| crystal | space group | method | density [g/cm³] | energy above competing phases [meV/atom] | cohesive energy [eV/atom] | states at Fermi level [per eV per atom] |
|---|---|---|---|---|---|---|
| TaCo3CuAs4 | Pm | r2SCAN+rVV10 | 9.44 | 90 | 4.63 | 0.38 |